DFT results

BaPdAgZn (R3m)
functional: HSE06
remark: doubtful: it includes the strain energy of another functional's geometry
formation energy per atom: -0.5 eV/atom

Co2FeSi (Fm-3m), Li substituting for Si, 1 in 8
functional: PET-OMat-S (machine-learned potential)
energy of substitution: 1.0 eV

K₄NiPdTe₄ (C2/m)
functional: PBEsol
compression modulus: 25 GPa

stannite Cu₂CdSnS₄, molybdenum atom occupying a tin lattice site (Mo_Sn), 1 in 5
functional: r2SCAN
net spin magnetic moment per cell: 2.003 μ_B
largest on-site spin moment: 1.515 μ_B

Mn₅Si₃ (P6₃/mcm), cobalt atom occupying a manganese lattice site (Co_Mn) (15-fold site), 1 in 20
functional: r2SCAN
remark: doubtful: it includes the strain energy of another functional's geometry
energy of substitution: -5.5 eV

Hf₃SnSSe₇ (P3m1), neutral tin antisite on the hafnium site (Sn_Hf) (site 3 of 3), 36-atom cell, from the pure elements
functional: rVV10
E_form: 3.4 eV

HfCu4Zn (F-43m), neutral Hf-on-Cu antisite, 24-atom cell
functional: r2SCAN
mean outward NN displacement Δr around the defect: 0.075 Å
largest displacement magnitude among host-lattice atoms: 0.108 Å

La₄Sn₂O (100) surface (I4/mmm), 12.1 Å film
functional: r2SCAN
avg. NN distance rNN: 2.872 Å
film thickness t from the outermost nuclear positions: 10.34 Å
shortest interatomic contact: 2.408 Å

Zr₂PdNiCu₂In₂ (P4̄m2), cadmium atom occupying a copper lattice site (Cd_Cu) (site 2 of 2), 1 in 8
functional: HSE06
energy of substitution: 0.4 eV

FeNi₆Ge (P4/mmm), neutral nickel vacancy (V_Ni) (next to 4 Fe and 8 Ni), 32-atom cell, from the pure elements
functional: rev-vdW-DF2
remark: doubtful: it includes the strain energy of another functional's geometry
E_form: 1.9 eV

In₃Ga₃Al₂P₈ (Pm), neutral phosphorus vacancy (V_P) (site 5 of 8), 32-atom cell
functional: HSE06
computed maximum gap around the Fermi energy: 0.578 eV
computed gap between the highest occupied and lowest unoccupied levels: 0.000 eV

Ti₂NbC₂N (110) surface (I4mm), 13.0 Å film
functional: PBEsol
work function: 3.7 eV

MgZr₄Rh₅ (101) surface (P4/mmm), 12.7 Å film
functional: r²SCAN+rVV10
near-Fermi-level density of states (DOS, window half-width ≈ 0.2 eV): 0.717 states/eV per atom

SrAu₂AgZn₂ (101̄0) surface (P3̄m1), 15.4 Å film
functional: r2SCAN
near-Fermi-level density of states (DOS, window half-width ≈ 0.2 eV): 0.350 states/eV per atom

Sr2NiPdIn2 (Pmn21)
functional: SOGGA
remark: doubtful: it includes the strain energy of another functional's geometry
ΔH_mix relative to SrPdIn (Pnma) and SrNiIn (Pnma): 1.851 meV atom⁻¹

CN (Pnnm)
functional: HSE06
computed maximum gap around the Fermi energy: 5.373 eV
computed gap between the highest occupied and lowest unoccupied levels: 5.373 eV